Ta2SiCS4 (space group P-3m1) | r2SCAN+rVV10 | net moment 0.00 μB per atom
Na3Ag3P2 (space group R-3m) | r2SCAN+rVV10 | net moment 0.00 μB per atom
Sr2NiZrO6 (space group I4/m) | r²SCAN | net moment 0.00 μB per atom
NaFeSe2 (space group I-42d) | r2SCAN+rVV10 | net moment 0.00 μB per atom
Mo2CuBe3 (space group Cmcm) | r²SCAN | net moment 0.00 μB per atom
CeIrSb (space group P63mc) | r²SCAN | net moment 0.00 μB per atom
La4Th (space group I4/mmm) | r2SCAN+rVV10 | net moment 0.00 μB per atom
Na3Cu4S4 (space group P2/m) | GGA-PBEsol | net moment 0.00 μB per atom
CaPdCd2 (space group Pnma) | r²SCAN | net moment 0.00 μB per atom
NaHg2 (space group P6/mmm) | r²SCAN | net moment 0.00 μB per atom
K2Na2BeP2 (space group R-3m) | r2SCAN+rVV10 | net moment 0.00 μB per atom
Zr14OsSb (space group R-3m) | r²SCAN (remark: the magnetic order is undecided) | net moment 0.00 μB per atom
3R-CuInO2 | optB86b-vdW | net moment 0.00 μB per atom
w-BN | r2SCAN+D4 | net moment 0.00 μB per atom
CuNbSe2 (space group P63mc) | r2SCAN+rVV10 | net moment 0.00 μB per atom
InO (space group Fm-3m) | r²SCAN | net moment 0.00 μB per atom
SrAuN (space group F-43m) | r²SCAN | net moment 0.00 μB per atom
KLuF4 (space group Cmcm) | r2SCAN+rVV10 | net moment 0.00 μB per atom
NaLi2PH2 (space group Pmc21) | r²SCAN | net moment 0.00 μB per atom
CdAl2SiAs4 (space group I-42m) | r2SCAN+rVV10 | net moment 0.00 μB per atom
LiMnAs (space group R-3m) | r²SCAN | net moment 0.00 μB per atom
Ga2SnCl8 (space group C2/m) | optB86b-vdW | net moment 0.00 μB per atom
KAuSnS4 (space group P-1) | r2SCAN+rVV10 | net moment 0.00 μB per atom
PdOsAs2Se2 (space group P21) | r2SCAN+rVV10 | net moment 0.00 μB per atom